Calculated properties

Task: estimate the HSE06 on r2SCAN geometries result for a Zn atom (bonded to 4 O; 3.84 Å from the defect) at interstitial H (charge +1; as a hydroxyl; nearest metals Zn at 2.4 Å, Zn at 2.5 Å, Zn at 2.6 Å, Zn at 3.2 Å and Zn at 3.2 Å) in a-Ga-Zn-O (cation ratio Ga:Zn = 1:2) (remark: such values missed their lab check; a learned potential made the glass).
Answer: ⁶⁷Zn NMR quadrupolar coupling parameter C_Q 32.8 MHz

Task: estimate the r2SCAN with semicore states result for a Zn atom (bonded to 4 O at 1.86 to 2.22 Å) in a-Ga-Zn-O (cation ratio Ga:Zn = 1:5) (defect-free, quenched sample 5) (remark: such values missed their lab check; a learned potential made the glass).
Answer: ⁶⁷Zn NMR quadrupolar coupling parameter C_Q -41.8 MHz

Q: What does LAK on r2SCAN geometries give for a Zn atom (bonded to 4 O; 3.77 Å from the defect) at interstitial H (charge -1; as H on metal; nearest metals Zn at 1.6 Å, In at 2.2 Å, Zn at 2.4 Å, In at 3.1 Å and Zn at 3.1 Å) in amorphous In-Zn oxide (In:Zn = 1:2) (remark: such values missed their lab check; a learned potential made the glass; usually not the lowest form at this charge; the sign means little, as η is near 1)?
A: The ⁶⁷Zn NMR quadrupolar coupling parameter C_Q is 9.1 MHz.

Q: What does r2SCAN give for a Zn atom (neighbours O at 1.95, 1.97 and 1.98 Å; H at 1.66 Å; nearest metal Zn at 2.92 Å; 1.66 Å from the defect) at an O vacancy with one H 2.6 Å away (charge +1; as H on metal; the missing O was bonded to 1 In and 3 Zn; the metals nearest to the vacant site are Zn at 2.4 Å, Zn at 2.6 Å, Zn at 2.7 Å, In at 2.9 Å and Zn at 3.1 Å) in a-In-Zn-O (cation ratio In:Zn = 1:5) (remark: such values missed their lab check; a learned potential made the glass; includes a lasting rearrangement of the glass)?
A: The ⁶⁷Zn NMR quadrupolar coupling parameter C_Q is 13.2 MHz and the electric field gradient asymmetry parameter is 0.81.